DFT results

Task: estimate the rSCAN result for α-ditantalum carbide.
Answer: density of electronic states g(E) within roughly 0.4 eV on either side of the Fermi level 0.234 states/eV per atom

Q: What does r²SCAN give for YNbSi4 [Amm2]?
A: The density of electronic states g(E) within roughly 0.4 eV on either side of the Fermi level is 0.225 states/eV per atom.

Task: estimate the PBE result for a (110) surface slab of cadmium monoxide (CdO) (~14 Å thick, outermost Cd replaced by Cu).
Answer: density of electronic states g(E) within roughly 0.2 eV on either side of the Fermi level 0.304 states/eV per atom

Task: estimate the MACE-MPA-0+D3(BJ) (machine-learned potential) result for the cadmium zinc oxide Cd2Zn5O7 [R3m].
Answer: modulus of rigidity (Hill average) 29.28 GPa, E_VRH 81.15 GPa, elastic tensor component C11 166.3 GPa, elastic tensor component C12 89.32 GPa, elastic tensor component C13 87.04 GPa and elastic tensor component C33 211.4 GPa

Task: estimate the PBEsol+D3 result for the (100) surface of cadmium mercury telluride CdHg4Te5 [I-4m2] (film 7.1 angstroms in thickness).
Answer: ionization potential 4.93 eV

Task: estimate the LAK result for a gallium atom occupying a tin lattice site (site 1 of 2) in barium strontium tin oxide Ba2SrSn3O9 [P4/mmm] (1 in every 6 substituted).
Answer: highest spin moment of any atom 0.146 μB

Q: What does PBEsol give for the (11-20) surface of tantalum niobium carbide TaNbC2 [P-6m2] (film 7.4 angstroms in thickness)?
A: The density of electronic states g(E) within roughly 0.2 eV on either side of the Fermi level is 0.523 states/eV per atom.

Q: What does PET-OMAD-S (machine-learned potential) give for the (100) surface of zirconium titanium silicide ZrTiSi2 [Pmn21] (film 7.4 angstroms in thickness)?
A: The surface formation energy is 2.04 J/m2.

Task: estimate the PBEsol result for Ge3Si5 [R3m].
Answer: lattice constant a 3.910 Å and c 38.25 Å

Task: estimate the PBEsol result for CuAuSn [I4/mmm].
Answer: density of electronic states g(E) within roughly 0.2 eV on either side of the Fermi level 0.299 states/eV per atom

Q: What does PBEsol give for a neutral vacancy on the silicon sublattice (site 5 of 6) in SnGeSi3 [R3m] (supercell of 30 atoms)?
A: The density of electronic states g(E) within roughly 0.4 eV on either side of the Fermi level is 0.225 states/eV per atom.

Q: What does PBEsol give for the (111) surface of CaF2-type nickel disilicide (film 15.7 angstroms in thickness)?
A: The workfunction is 4.65 eV.
Experimentally, NiSi2 (Fm-3m) has a work function of 5.03 eV.